LuInV2O8 (space group I-4) was studied in PBEsol+U, where its calculated Eg equals 2.0 eV.
triclinic Mg2V2O7 (+1.6% uniaxial strain along [100], other dimensions held) was studied in HISS, where its calculated Eg equals 5.0 eV.
Ge3Si3C2 (space group Pmm2) (at 6 GPa) was studied in rSCAN, where its calculated Eg equals 0.0 eV.
ZrTiPt2Si2 (space group P-4m2, No. 115) (-4.5% biaxial strain in the (001) plane) was studied in LAK, where its calculated Eg equals 1.1 eV.
ScGaAl2N4 (space group Cmmm) (+1% biaxial strain in the (100) plane) was studied in r2SCAN meta-GGA, where its calculated Eg equals 2.6 eV.
Ga6P2AsSb3 (space group P3m1, No. 156) was studied in HSE06 hybrid DFT, where its calculated Eg equals 0.2 eV.
CuHg2GaSe4 (space group I-4, No. 82) was studied in vdW-DF-cx, where its calculated Eg equals 0.0 eV.
Within AM05, ZrTiCoPd (space group P4mm) is found to have a calculated Eg of 0.0 eV.
PdAuAgIn (space group Pmmm, No. 47) (on the lattice of PdAuCuIn) was studied in DFT (PBEsol), where its calculated Eg equals 0.0 eV.
Within DFT-LDA, Pb2Hg4STe5 (space group P3m1, No. 156) (on the lattice of Cd2Hg4STe5) is found to have a calculated Eg of 0.0 eV.
Within HSE06 hybrid DFT, Mg2Pd3Sb (space group P-3m1, No. 164) (+2.4% biaxial strain in the (0001) plane) is found to have a calculated Eg of 0.0 eV.
Within HSE06 hybrid DFT, L12 NbAl3 is found to have a calculated Eg of 0.0 eV. In experiments on NbAl3 (tI8 (Al3Ti type), I4/mmm), the band gap is 0 eV (a metal, no gap).
Ta3NbRh4In2 (space group Amm2, No. 38) (+1.6% biaxial strain in the (010) plane, other dimensions held) was studied in r2SCAN meta-GGA, where its calculated Eg equals 0.0 eV.
LiAgTe (space group Cmme, No. 67) was studied in r2SCAN meta-GGA, where its calculated Eg equals 2.1 eV.
Ni2Ge (space group P63/mmc, No. 194) (+1% biaxial strain in the (11-20) plane) was studied in HISS, where its calculated Eg equals 0.0 eV.
Zr4GeSi (space group I422, No. 97) was studied in DFT (PBEsol), where its calculated Eg equals 0.0 eV.